Computed values

monoclinic Mg5Ga6O14 (C2/m, No. 12) | DFT-r2SCAN | magnetic moment 0.00 μB/atom
orthorhombic PtGe4 (Ccce, No. 68) | DFT-r2SCAN | magnetic moment 0.00 μB/atom
orthorhombic B2CN (Pmma, No. 51) | DFT-r2SCAN | magnetic moment 0.00 μB/atom
monoclinic Lu6Th2V5Re3B32 (Pm, No. 6) | DFT-r2SCAN | magnetic moment 0.00 μB/atom
hexagonal ordered WSe1.5S0.5 (P-6m2, No. 187) | r2SCAN+rVV10 | magnetic moment 0.00 μB/atom
tetragonal HfTaGe2As2 (P4mm, No. 99) | DFT-PBEsol | magnetic moment 0.00 μB/atom
In5AsSe6 (C2) | r2SCAN+rVV10 | magnetic moment 0.00 μB/atom
monoclinic BaYAlTiO6 (Pc, No. 7) | DFT-r2SCAN | magnetic moment 0.00 μB/atom
triclinic ordered Sr2Ge0.5Si0.5B2O7 (P1, No. 1) | DFT-r2SCAN | magnetic moment 0.00 μB/atom
orthorhombic Pb3Hf2S7 (Pnma, No. 62) | r2SCAN+rVV10 | magnetic moment 0.00 μB/atom
orthorhombic ordered Mg2Ge0.5Si0.5 (Cmmm, No. 65) | DFT-r2SCAN | magnetic moment 0.00 μB/atom
orthorhombic AcTa2O6 (Cmmm, No. 65) | r2SCAN+rVV10 | magnetic moment 0.00 μB/atom
orthorhombic ErGa (Cmcm, No. 63) | r2SCAN+rVV10 (remark: 4f moments left out) | magnetic moment 0.12 μB/atom
orthorhombic AgScS2 (Pnma, No. 62) | r2SCANh | magnetic moment 0.00 μB/atom
triclinic ordered Cs1.5K0.5HfO3 (P-1, No. 2) | DFT-r2SCAN | magnetic moment 0.00 μB/atom
rhombohedral BiAs (R3m, No. 160) | r2SCAN+D4 | magnetic moment 0.00 μB/atom
delafossite AuAlO2 (R-3m, No. 166) | DFT-HSE06 | magnetic moment 0.00 μB/atom
Hf3ZrO (P3m1) | DFT-PBEsol | magnetic moment 0.00 μB/atom
rhombohedral Cu3Ag3Sn4Ge6P12 (R3m, No. 160) | DFT-HSE06 | magnetic moment 0.00 μB/atom
Sr3Pd2O5 (Immm) | r2SCAN+rVV10 | magnetic moment 0.00 μB/atom
rhombohedral NiPtRh2O6 (R3, No. 146) | r2SCAN+U (remark: the magnetic order is undecided) | magnetic moment 0.00 μB/atom
orthorhombic Ti2CuAl5 (Pmmm, No. 47) | DFT-PBEsol | magnetic moment 0.00 μB/atom
triclinic Ca2CuWO6 (P-1, No. 2) | r2SCANh | magnetic moment 0.00 μB/atom
tetragonal Rh4Pd5Ge (P4/m, No. 83) | DFT-r2SCAN | magnetic moment 0.00 μB/atom